Calculated properties

With r2SCAN+rVV10, we obtain for polar orthorhombic (Pca21) Hf0.25Zr0.75O2 with Y on 6.25% of the cation sites and compensating vacancies on 1.56% of the O sites (stress-free, one quasi-random Zr23Hf7Y2O63 cell, uniform polarization reversal through the tetragonal structure) (remark: this method missed its lab check; real films switch at far lower fields) a forward intrinsic coercive field (maximum-slope estimate from the switching path) of 8.9 MV/cm and an intrinsic E$_c$ from the steepest slope of the path (backward) of 6.9 MV/cm. Calculations on polar orthorhombic (Pca21) HfO$_2$ with La on 6.25% of the cation sites and compensating vacancies on 1.56% of the O sites ((001) film with ε$_{xx}$ = ε$_{yy}$ = -2% in the film plane, one Hf$_{30}$La$_2$O$_{63}$ SQS supercell, homogeneous reversal via space group Pbcm, O atoms traversing the cation planes) with r2SCAN+rVV10 (remark: this method missed its lab check; real films switch at far lower fields) yield a forward intrinsic coercive field (maximum-slope estimate from the switching path) of 18.8 MV/cm and an intrinsic E$_c$ from the steepest slope of the path (backward) of 17.3 MV/cm. Calculations on Sr- and Nb-codoped o-HfO$_2$ (Pca2₁), Sr at 6.25% and Nb at 12.5% of the cation sublattice (0 GPa, one Hf$_{26}$Nb$_4$Sr$_2$O$_{64}$ quasirandom supercell, spatially uniform +P to −P switching, tetragonal pathway) with r²SCAN (remark: the same calculation in r2SCAN+rVV10 missed its lab check; the tetragonal structure is distorted; real films switch at far lower fields) yield a forward intrinsic coercive field (maximum-slope estimate from the switching path) of 12.2 MV/cm and an intrinsic E$_c$ from the steepest slope of the path (backward) of 15.9 MV/cm. Calculations on polar orthorhombic (Pca21) Hf0.5Zr0.5O2 with N on 3.12% of the anion sites and compensating vacancies on 1.56% of the O sites ((111) film at 0% biaxial strain, one quasi-random Hf16Zr16O61N2 cell, uniform polarization reversal with oxygen crossing the cation planes, through Pbcm) with r²SCAN (remark: the same calculation in r2SCAN+rVV10 missed its lab check; real films switch at far lower fields) yield a forward intrinsic coercive field (maximum-slope estimate from the switching path) of 18.6 MV/cm and an intrinsic E$_c$ from the steepest slope of the path (backward) of 17.5 MV/cm. With GGA-PBEsol, we obtain for polar orthorhombic (Pca21) ZrO2 with In on 6.25% of the cation sites and compensating vacancies on 1.56% of the O sites ((001) film at -2% biaxial strain, one quasi-random Zr30In2O63 cell, uniform polarization reversal through the tetragonal structure) (remark: the same calculation in r2SCAN+rVV10 missed its lab check; real films switch at far lower fields) a forward intrinsic coercive field (maximum-slope estimate from the switching path) of 7.9 MV/cm and an intrinsic E$_c$ from the steepest slope of the path (backward) of 8.8 MV/cm. With r2SCAN+rVV10, we obtain for wurtzite AlN with Si on 6.25% of the cation sites and compensating vacancies on 2.08% of the cation sites ((0001) film at -2% biaxial strain, one quasi-random Al44Si3N48 cell, uniform polarization reversal through the layered hexagonal structure) (remark: this method missed its lab check; real films switch at far lower fields) a forward intrinsic coercive field (maximum-slope estimate from the switching path) of 44.1 MV/cm and an intrinsic E$_c$ from the steepest slope of the path (backward) of 44.2 MV/cm. Calculations on Pca2₁ ZrO$_2$ (biaxial strain +1% in the (101) film plane, domain-wall-free switching along the path that swaps polar and spacer layers) with r2SCAN+rVV10 (remark: this method missed its lab check; another path to the same state is lower; real films switch at far lower fields) yield a forward intrinsic coercive field (maximum-slope estimate from the switching path) of 14.6 MV/cm and an intrinsic E$_c$ from the steepest slope of the path (backward) of 14.6 MV/cm. With r2SCAN+rVV10, we obtain for Be-Ti co-doped wurtzite GaN with 16.7% Be and 16.7% Ti on the cation sites (stress-free, one Ga$_{32}$Be$_8$Ti$_8$N$_{48}$ SQS, homogeneous ferroelectric reversal along the path through the layered-hexagonal nonpolar reference) (remark: this method missed its lab check; real films switch at far lower fields) a forward intrinsic coercive field (maximum-slope estimate from the switching path) of 25.1 MV/cm and an intrinsic E$_c$ from the steepest slope of the path (backward) of 25.4 MV/cm. Calculations on polar orthorhombic (Pca21) ZrO$_2$ with Sc on 12.5% of the cation sites and compensating vacancies on 3.12% of the O sites ((111) film with ε$_{xx}$ = ε$_{yy}$ = 0% in the film plane, one Zr$_{28}$Sc$_4$O$_{62}$ SQS supercell, homogeneous reversal via space group Pbcm, O atoms traversing the cation planes) with r2SCAN+rVV10 (remark: this method missed its lab check; the polar phase is strongly distorted; real films switch at far lower fields) yield a forward intrinsic coercive field (maximum-slope estimate from the switching path) of 18.4 MV/cm and an intrinsic E$_c$ from the steepest slope of the path (backward) of 16.9 MV/cm. With r2SCAN+rVV10, we obtain for polar orthorhombic (Pca21) Hf$_{0.5}$Zr$_{0.5}$O$_2$ with Sc on 12.5% of the cation sites and compensating vacancies on 3.12% of the O sites ((111) thin film, in-plane biaxial strain -2%, one Hf$_{14}$Zr$_{14}$Sc$_4$O$_{62}$ quasirandom supercell, homogeneous ferroelectric switching with the path passing through the tetragonal polymorph) (remark: this method missed its lab check; the polar phase is strongly distorted; real films switch at far lower fields) a forward intrinsic coercive field (maximum-slope estimate from the switching path) of 5.0 MV/cm and an intrinsic E$_c$ from the steepest slope of the path (backward) of 3.7 MV/cm. Calculations on polar orthorhombic (Pca21) ZrO2 with Sc on 12.5% of the cation sites and Mo on 6.25% of the cation sites (stress-free, one quasi-random Zr26Sc4Mo2O64 cell, uniform polarization reversal through the tetragonal structure) with r2SCAN+rVV10 (remark: this method missed its lab check; real films switch at far lower fields) yield a forward intrinsic coercive field (maximum-slope estimate from the switching path) of 7.0 MV/cm and an intrinsic E$_c$ from the steepest slope of the path (backward) of 7.5 MV/cm. With r²SCAN, we obtain for Al- and H-doped o-HfO$_2$ (Pca2₁), Al on 6.25% of cation sites and H on 3.12% of anion sites (unstressed, a single quasi-random Hf$_{30}$Al$_2$O$_{62}$H$_2$ supercell, uniform P reversal in which polar and spacer layers trade places) (remark: the same calculation in r2SCAN+rVV10 missed its lab check; another path to the same state is lower; real films switch at far lower fields) a forward intrinsic coercive field (maximum-slope estimate from the switching path) of 14.7 MV/cm and an intrinsic E$_c$ from the steepest slope of the path (backward) of 8.7 MV/cm. With GGA-PBEsol, we obtain for polar orthorhombic (Pca21) ZrO2 with Ca on 6.25% of the cation sites and Mo on 6.25% of the cation sites (stress-free, one quasi-random Zr28Ca2Mo2O64 cell, uniform polarization reversal with the polar and spacer layers swapping roles) (remark: the same calculation in r2SCAN+rVV10 missed its lab check; real films switch at far lower fields) a forward intrinsic coercive field (maximum-slope estimate from the switching path) of 7.1 MV/cm and an intrinsic E$_c$ from the steepest slope of the path (backward) of 7.8 MV/cm. With r2SCAN+rVV10, we obtain for Ca-Zr co-doped wurtzite AlN with 8.33% Ca and 8.33% Zr on the cation sites (ε = +1% (biaxial), (0001) film, Al$_{40}$Ca$_4$Zr$_4$N$_{48}$ SQS supercell, collective wurtzite-to-wurtzite inversion via the layered-hexagonal geometry) (remark: this method missed its lab check; real films switch at far lower fields) a forward intrinsic coercive field (maximum-slope estimate from the switching path) of 27.3 MV/cm and an intrinsic E$_c$ from the steepest slope of the path (backward) of 26.2 MV/cm. Calculations on wurtzite Al0.75Sc0.25N with Zr on 6.25% of the cation sites and compensating vacancies on 2.08% of the cation sites ((0001) film at -1% biaxial strain, one quasi-random Al32Sc12Zr3N48 cell, uniform polarization reversal through the layered hexagonal structure) with r2SCAN+rVV10 (remark: this method missed its lab check; real films switch at far lower fields) yield a forward intrinsic coercive field (maximum-slope estimate from the switching path) of 24.3 MV/cm and an intrinsic E$_c$ from the steepest slope of the path (backward) of 23.9 MV/cm. Calculations on wurtzite GaN with Ca on 16.7% of the cation sites and Sn on 16.7% of the cation sites (stress-free, one quasi-random Ga32Ca8Sn8N48 cell, uniform polarization reversal through the layered hexagonal structure) with r2SCAN+rVV10 (remark: this method missed its lab check; real films switch at far lower fields) yield a forward intrinsic coercive field (maximum-slope estimate from the switching path) of 30.6 MV/cm and an intrinsic E$_c$ from the steepest slope of the path (backward) of 29.6 MV/cm. Calculations on polar orthorhombic (Pca21) Hf$_{0.25}$Zr$_{0.75}$O$_2$ with Sc on 12.5% of the cation sites and compensating vacancies on 3.12% of the O sites (unstressed, a single quasi-random Zr$_{21}$Hf$_7$Sc$_4$O$_{62}$ supercell, uniform P reversal in which polar and spacer layers trade places) with r²SCAN (remark: the same calculation in r2SCAN+rVV10 missed its lab check; real films switch at far lower fields) yield a forward intrinsic coercive field (maximum-slope estimate from the switching path) of 6.7 MV/cm and an intrinsic E$_c$ from the steepest slope of the path (backward) of 2.7 MV/cm. With GGA-PBEsol, we obtain for polar orthorhombic (Pca21) HfO$_2$ with Er on 6.25% of the cation sites and compensating vacancies on 1.56% of the O sites (-2% biaxially strained (001) film, disorder represented by a single Hf$_{30}$Er$_2$O$_{63}$ SQS, concerted polarization flip, polar and spacer layers exchanging roles) (remark: the same calculation in r2SCAN+rVV10 missed its lab check; real films switch at far lower fields) a forward intrinsic coercive field (maximum-slope estimate from the switching path) of 13.9 MV/cm and an intrinsic E$_c$ from the steepest slope of the path (backward) of 11.1 MV/cm. With r²SCAN, we obtain for Ga- and V-codoped o-ZrO$_2$ (Pca2₁), Ga at 3.12% and V at 3.12% of the cation sublattice (0 GPa, one Zr$_{30}$GaVO$_{64}$ quasirandom supercell, spatially uniform +P to −P switching, tetragonal pathway) (remark: the same calculation in r2SCAN+rVV10 missed its lab check; real films switch at far lower fields) a forward intrinsic coercive field (maximum-slope estimate from the switching path) of 6.9 MV/cm and an intrinsic E$_c$ from the steepest slope of the path (backward) of 5.4 MV/cm. With GGA-PBEsol, we obtain for polar orthorhombic (Pca21) ZrO$_2$ with Nd on 6.25% of the cation sites and compensating vacancies on 1.56% of the O sites (0% biaxially strained (111) film, disorder represented by a single Zr$_{30}$Nd$_2$O$_{63}$ SQS, concerted polarization flip, polar and spacer layers exchanging roles) (remark: the same calculation in r2SCAN+rVV10 missed its lab check; real films switch at far lower fields) a forward intrinsic coercive field (maximum-slope estimate from the switching path) of 7.7 MV/cm and an intrinsic E$_c$ from the steepest slope of the path (backward) of 3.4 MV/cm. Calculations on polar orthorhombic (Pca21) HfO2 with Mg on 3.12% of the cation sites and W on 3.12% of the cation sites (stress-free, one quasi-random Hf30MgWO64 cell, uniform polarization reversal with oxygen crossing the cation planes, through Pbcm) with r²SCAN (remark: the same calculation in r2SCAN+rVV10 missed its lab check; real films switch at far lower fields) yield a forward intrinsic coercive field (maximum-slope estimate from the switching path) of 19.0 MV/cm and an intrinsic E$_c$ from the steepest slope of the path (backward) of 19.1 MV/cm. Calculations on polar orthorhombic (Pca21) ZrO2 with Y on 3.12% of the cation sites, Gd on 3.12% of the cation sites and compensating vacancies on 1.56% of the O sites (stress-free, one quasi-random Zr30YGdO63 cell, uniform polarization reversal with oxygen crossing the cation planes, through Pbcm) with LDA (remark: the same calculation in r2SCAN+rVV10 missed its lab check; real films switch at far lower fields) yield a forward intrinsic coercive field (maximum-slope estimate from the switching path) of 15.8 MV/cm and an intrinsic E$_c$ from the steepest slope of the path (backward) of 14.7 MV/cm. With r²SCAN, we obtain for Mg- and Nb-codoped o-Hf$_{0.5}$Zr$_{0.5}$O$_2$ (Pca2₁), Mg at 6.25% and Nb at 12.5% of the cation sublattice (no applied stress, one quasirandom Hf$_{13}$Zr$_{13}$Nb$_4$Mg$_2$O$_{64}$ supercell, single-domain homogeneous reversal, Pbcm-mediated, O crossing from one side of the cation planes to the other) (remark: the same calculation in r2SCAN+rVV10 missed its lab check; real films switch at far lower fields) a forward intrinsic coercive field (maximum-slope estimate from the switching path) of 15.9 MV/cm and an intrinsic E$_c$ from the steepest slope of the path (backward) of 17.7 MV/cm. Calculations on wurtzite GaN with 4.17% of the anions replaced by P (zero stress, Ga$_{48}$P$_2$N$_{46}$ supercell, homogeneous polarization switching via the layered hexagonal phase) with r2SCAN+rVV10 (remark: this method missed its lab check; real films switch at far lower fields) yield a forward intrinsic coercive field (maximum-slope estimate from the switching path) of 38.9 MV/cm and an intrinsic E$_c$ from the steepest slope of the path (backward) of 38.8 MV/cm. With GGA-PBEsol, we obtain for polar orthorhombic (Pca21) ZrO$_2$ with Ga on 6.25% of the cation sites and compensating vacancies on 1.56% of the O sites (-2% biaxially strained (001) film, disorder represented by a single Zr$_{30}$Ga$_2$O$_{63}$ SQS, concerted polarization flip, polar and spacer layers exchanging roles) (remark: the same calculation in r2SCAN+rVV10 missed its lab check; probably an upper bound; real films switch at far lower fields) a forward intrinsic coercive field (maximum-slope estimate from the switching path) of 8.2 MV/cm and an intrinsic E$_c$ from the steepest slope of the path (backward) of 4.7 MV/cm. With r²SCAN, we obtain for Ga-Gd co-doped wurtzite AlN with 16.7% Ga and 16.7% Gd on the cation sites (stress-free, one Al$_{32}$Ga$_8$Gd$_8$N$_{48}$ SQS, homogeneous ferroelectric reversal along the path through the layered-hexagonal nonpolar reference) (remark: the same calculation in r2SCAN+rVV10 missed its lab check; real films switch at far lower fields) a forward intrinsic coercive field (maximum-slope estimate from the switching path) of 34.4 MV/cm and an intrinsic E$_c$ from the steepest slope of the path (backward) of 34.4 MV/cm. Calculations on polar orthorhombic (Pca21) Hf0.5Zr0.5O2 with S on 1.56% of the anion sites (stress-free, one quasi-random Hf16Zr16O63S cell, uniform polarization reversal through the tetragonal structure) with LDA (remark: the same calculation in r2SCAN+rVV10 missed its lab check; real films switch at far lower fields) yield a forward intrinsic coercive field (maximum-slope estimate from the switching path) of 15.1 MV/cm and an intrinsic E$_c$ from the steepest slope of the path (backward) of 14.7 MV/cm. Calculations on polar orthorhombic (Pca21) Hf0.5Zr0.5O2 with Ba on 3.12% of the cation sites and compensating vacancies on 1.56% of the O sites ((001) film at -3% biaxial strain, one quasi-random Zr16Hf15BaO63 cell, uniform polarization reversal with the polar and spacer layers swapping roles) with r2SCAN+rVV10 (remark: this method missed its lab check; real films switch at far lower fields) yield a forward intrinsic coercive field (maximum-slope estimate from the switching path) of 15.1 MV/cm and an intrinsic E$_c$ from the steepest slope of the path (backward) of 11.1 MV/cm. Calculations on polar orthorhombic (Pca21) Hf$_{0.5}$Zr$_{0.5}$O$_2$ with Sr on 3.12% of the cation sites and compensating vacancies on 1.56% of the O sites (+2% biaxially strained (111) film, disorder represented by a single Zr$_{16}$Hf$_{15}$SrO$_{63}$ SQS, concerted polarization flip, polar and spacer layers exchanging roles) with r²SCAN (remark: the same calculation in r2SCAN+rVV10 missed its lab check; another path to the same state is lower; real films switch at far lower fields) yield a forward intrinsic coercive field (maximum-slope estimate from the switching path) of 9.7 MV/cm and an intrinsic E$_c$ from the steepest slope of the path (backward) of 9.5 MV/cm. With r²SCAN, we obtain for polar orthorhombic (Pca21) Hf0.5Zr0.5O2 with Eu on 6.25% of the cation sites and compensating vacancies on 1.56% of the O sites (stress-free, one quasi-random Hf15Zr15Eu2O63 cell, uniform polarization reversal with oxygen crossing the cation planes, through Pbcm) (remark: the same calculation in r2SCAN+rVV10 missed its lab check; real films switch at far lower fields) a forward intrinsic coercive field (maximum-slope estimate from the switching path) of 17.7 MV/cm and an intrinsic E$_c$ from the steepest slope of the path (backward) of 16.8 MV/cm. With r²SCAN, we obtain for indium-doped wurtzite ZnO (12.5% of the cation sites) with 6.25% compensating cation vacancies (stress-free, one Zn$_{39}$In$_6$O$_{48}$ SQS, homogeneous ferroelectric reversal along the path through the layered-hexagonal nonpolar reference) (remark: the same calculation in r2SCAN+rVV10 missed its lab check; real films switch at far lower fields) a forward intrinsic coercive field (maximum-slope estimate from the switching path) of 11.6 MV/cm and an intrinsic E$_c$ from the steepest slope of the path (backward) of 7.7 MV/cm. Calculations on wz-ZnO with a cation-site Ca concentration of 16.7% (stress-free, one Zn$_{40}$Ca$_8$O$_{48}$ SQS, homogeneous ferroelectric reversal along the path through the layered-hexagonal nonpolar reference) with LDA (remark: the same calculation in r2SCAN+rVV10 missed its lab check; real films switch at far lower fields) yield a forward intrinsic coercive field (maximum-slope estimate from the switching path) of 14.3 MV/cm and an intrinsic E$_c$ from the steepest slope of the path (backward) of 14.5 MV/cm.